* Mg3PtPd2Ga3 in P-62m, (10-10) surface, 12.0 Å film: TM (remark: doubtful: it includes the strain energy of another functional's geometry) surface energy 1.5 J/m²
* TiNb5Rh4Cu4Al2 in Fmm2: DFT (LDA) calculated band gap 0.0 eV
* LaRhNiP2 in P4/nmm, No. 129, (100) surface plane, film 12.2 angstroms in thickness: HISS calculated band gap 0.0 eV
* Ca2Sc2Sb2P in I4/mmm, No. 139, (100) surface plane, film 12.1 angstroms in thickness: DFT-r2SCAN surface energy 0.7 J/m²
* Ag3PSe4 in I-42m, No. 121: DFT-PBEsol formation energy -0.1 eV per atom
* Hf4Pt4AlInSb2 in I-4: PET-OMat-S (machine-learned potential) shear modulus (Hill average) 62.84 GPa, Young's modulus (Hill average) 163.8 GPa, highest zone-centre vibration of the computed cell 288.4 cm⁻¹, energy of mixing from Hf2Pt2InSb and Hf2Pt2AlSb in the I-42d structure -0.608 meV/atom, Poisson's ratio (Hill average) 0.303, longitudinal speed of sound in a polycrystal 4.252 km/s
* ScAl2Si in I-4m2, No. 119, (100) surface plane, film 9.7 angstroms in thickness: DFT-HSE06 calculated band gap 0.0 eV
* CdB2GeO6 in R-3, No. 148: DD-r2SCANH calculated widest gap near the Fermi level 7.049 eV, calculated gap between filled and empty levels 7.049 eV